Y₅RuCu₄(110) in P4/mmm, slab thickness = 7.2 Å
functional: GGA-PBEsol
work function φ: 3.41 eV